DFT results

1. clean Pt(111), one impact of a neutral 14.3 eV Xe atom, incident angle 45° (0° = normal), undeflected path 1.09 Å from one Pt and 1.00 Å from a second, both in the top layer, sample at 0 K, depths referenced to the topmost host atom, negative outward: r2SCAN molecular dynamics (remark: one trajectory, not a mean) projectile depth after 87.7 fs -1.76 Å, projectile depth after 96.1 fs -1.76 Å, projectile depth after 137.8 fs -2.26 Å, projectile depth after 177.6 fs -2.92 Å, projectile depth after 236.9 fs -3.94 Å, projectile depth after 276.5 fs -4.62 Å